First-principles data

At the r²SCAN level, LaNiPdGa in P-6m2 shows a ΔHf of -0.7 eV per atom.

At the r²SCAN level, Sr2AcPaN4 in P2/m shows an energy above the convex hull of 55 meV per atom, a cohesive energy of the solid of 5.47 eV per atom, a density ρ of 7.76 g/cm^3 and a formation energy with SOC of -1.402 eV per atom.

At the r²SCAN level, In₄Au₃K in P4/mmm, No. 123 shows a ħω_p (intraband, unscreened) of 5.53 eV, a minimum Drude plasma frequency over polarization directions of 4.25 eV, an energy of the lowest plasmon mode of 9.33 eV, a plasmonic figure of merit −ε′/ε″ at 633 nm of 1.2, a solar absorptance of an opaque sample of 27 % and a daylight transmittance of a 10 nm film of 27 %.

According to r²SCAN, YCuGe2 in P21/m has a single-crystal elastic constant C44 of 62.0 GPa, a single-crystal elastic constant C55 of 51.1 GPa, a single-crystal elastic constant C66 of 45.0 GPa, a single-crystal elastic constant C15 of -6.8 GPa, a single-crystal elastic constant C25 of 22.0 GPa and a single-crystal elastic constant C35 of -14.8 GPa.

According to r²SCAN, In₂Zn₂MgSr in P3̄m1, No. 164 has a theoretical electronic band gap of 0.0 eV.

At the r²SCAN level, In₄Au₂Sr₃ in C2/m, No. 12 shows an imaginary part of the interband dielectric function at 0.5 eV of 45, an imaginary part of the interband dielectric function at 0.75 eV of 25, an imaginary part of the interband dielectric function at 1 eV of 21, an imaginary part of the interband dielectric function at 1.25 eV of 23, an imaginary part of the interband dielectric function at 1.5 eV of 30 and an imaginary part of the interband dielectric function at 2 eV of 21.

According to r²SCAN, In₃AuPd₄Ba₂ in P4̄m2, No. 115 has an average Bader volume per Ba atom of 26.5 Å^3, an average Bader volume per Pd atom of 24.3 Å^3, an average Bader volume per Au atom of 25.8 Å^3 and an average Bader volume per In atom of 22.2 Å^3.

According to r²SCAN+rVV10, TcHg₂O₂F₄ in C2/m, No. 12 has a ΔHf of -1.6 eV per atom.

At the r²SCAN level, Mo₅Nb₂Ti in I4/mmm, No. 139 shows a nearest-neighbour Mo–Mo distance of 2.76 Å, a nearest-neighbour bond length d(Nb–Mo) of 2.76 Å and a nearest-neighbour bond length d(Ti–Mo) of 2.76 Å.

According to r²SCAN+rVV10, C₆H₇NS in P1̄, No. 2 has a hole effective mass at 15° from the normal to the ac plane of 14 mₑ, a hole effective mass at 17° from the a axis of 27 mₑ and a hole effective mass at 13° from the normal to the ab plane of 40 mₑ.

At the HSE06 level, SnPd₂ in P6₃/mmc, No. 194 shows a theoretical electronic band gap of 0.0 eV. As measured, SnPd2 (C37, Pnma) has a band gap of 0 eV (a metal, no gap).

At the r²SCAN level, Sn₃InAu₃ in R3̄, No. 148 shows a ρλ along the worst axis of 17.5 ×10⁻¹⁶ Ω m².

According to r²SCAN with spin–orbit coupling, C₅H₈Cu₂N₄ in Pna2₁, No. 33 has a bandgap (r2SCAN, SOC included) of 2.42 eV.

According to r²SCAN+rVV10 shifted to the HSE06 gap, C₁₁H₇NO₆ in P1̄, No. 2 has a refractive index extrapolated to infinite wavelength of 1.86, an ε_inf of 3.48, a real refractive index (589 nm) of 1.98, an optical birefringence (λ → ∞) of 0.576, a birefringence at 589 nm of 0.744 and an Abbe number (νd) of 7.9.

According to r²SCAN, FeMnTaHf in P4mm, No. 99 has a nearest-neighbour bond length d(Ta–Mn) of 2.62 Å, a nearest-neighbour bond length d(Ta–Fe) of 2.65 Å and a nearest-neighbour bond length d(Hf–Fe) of 2.72 Å.

According to r²SCAN+rVV10, IrBiCl₆ in C2, No. 5 has a V/N of 27 Å3/atom.

At the HSE06 level, Ca4Se3Cl2 in C2/m shows a theoretical minimum direct band gap of 4.03 eV and a theoretical band-gap energy (incl. SOC) of 3.57 eV.

According to r²SCAN+rVV10 shifted to the HSE06 gap, I-AuBr in I41/amd has a theoretical E_onset − Eg of 0.07 eV, a photon energy at which the direct absorption coefficient reaches 10 μm⁻¹ of 3.50 eV, an absorption coefficient at 589 nm from direct transitions of 0.00 per μm and a theoretical maximum power conversion efficiency of a 0.5 μm thick solar cell from direct absorption of 11.2 %.

At the HSE06 level, PaBiS₄ in P2/m, No. 10 shows a theoretical electronic band gap of 2.4 eV.

According to r²SCAN, IrMg₄Ca in Pmma, No. 51 has a density of states at the Fermi level with spin-orbit coupling of 0.49 per eV per atom and a cohesive energy with SOC of 2.81 eV per atom.

At the r²SCAN+U level, UPO₄F in Pnma, No. 62 shows a number of 2p electrons per oxygen atom in filled states of 4.9, a mean energy of the filled oxygen 2p states measured from the valence band edge of -4.23 eV, a number of 2p electrons per fluorine atom in filled states of 5.4 and a mean energy of the filled fluorine 2p states measured from the valence band edge of -4.79 eV.

At the r²SCAN level, Pd₅Mg₂Sc in I4/mmm, No. 139 (remark: metallic, and in good metals electrons carry most of the heat) shows a bulk modulus divided by modulus of rigidity of 2.40, a longitudinal speed of sound of 4.93 km/s, a transverse speed of sound of 2.55 km/s, an average acoustic velocity of 2.86 km/s, a Debye temperature (ΘD) of 340 K and a κph,min of 0.89 W m-1 K-1.

At the r²SCAN level, AlMgLa in P6̄2m, No. 189 shows an optical dielectric constant (real part, 633 nm) of -9.3 and a dielectric loss factor ε″ at 633 nm wavelength of 25.

At the r²SCAN level, AgV₃ in Cmmm, No. 65 shows a volume-specific absorption cross-section σ_abs/V of a small sphere in H₂O (400–700 nm) of 13 μm²/μm³ and a volume-specific absorption cross-section σ_abs/V of a small sphere in H₂O (700–1350 nm) of 3.9 μm²/μm³.

According to r²SCAN, Ga₂AgPd₈ in C2/m, No. 12 has a Pd 4d partial density of states at the Fermi level per eV per Pd atom of 0.44, an Ag 4d partial density of states at the Fermi level per eV per Ag atom of 0.067, a Ga 4s partial density of states at the Fermi level per eV per Ga atom of 0.071 and a Ga 4p partial density of states at the Fermi level per eV per Ga atom of 0.30.

According to r²SCAN, Ni₉TaGe₂ in P4/mmm, No. 123 has an optical dielectric constant (real part, 633 nm) of -7.5 and a dielectric loss factor ε″ at 633 nm wavelength of 26.

According to r²SCAN shifted to the HSE06 gap, CuKF₃ in P4/mbm, No. 127 has a refractive index extrapolated to infinite wavelength of 1.65, an ε_inf of 2.71, a real refractive index (589 nm) of 1.69, an optical birefringence (λ → ∞) of 0.028, a birefringence at 589 nm of 0.045 and an Abbe number (νd) of 17.

At the HSE06 level, UMgRbCl₆ in P3̄1c, No. 163 shows a theoretical minimum direct band gap of 3.21 eV.

According to r²SCAN+U, PuIn₂Cs₃Br₉ in C2/m, No. 12 has a nearest-neighbour bond length d(In–Br) of 2.85 Å, a nearest-neighbour bond length d(Pu–Br) of 2.87 Å and a nearest-neighbour bond length d(Cs–Br) of 3.63 Å.

At the r²SCAN level, La3Rh7Cu2 in R-3m shows an imaginary part of the interband dielectric function at 0.5 eV of 75, an imaginary part of the interband dielectric function at 0.75 eV of 70, an imaginary part of the interband dielectric function at 1 eV of 58, an imaginary part of the interband dielectric function at 1.25 eV of 49, an imaginary part of the interband dielectric function at 1.5 eV of 37 and an imaginary part of the interband dielectric function at 2 eV of 25.

At the r²SCAN+U+rVV10 level, MnLiCsI₄ in P2₁/m, No. 11 shows a mean Bader effective charge QB of Cs of 0.84 e, a mean Bader effective charge QB of Li of 0.91 e, a mean Bader effective charge QB of Mn of 1.15 e and a mean Bader effective charge QB of I of -0.72 e.

According to r²SCAN, SnCoTcHf in F4̄3m, No. 216 has an average Bader volume per Hf atom of 13.1 Å^3, an average Bader volume per Tc atom of 18.9 Å^3, an average Bader volume per Co atom of 14.5 Å^3 and an average Bader volume per Sn atom of 17.4 Å^3.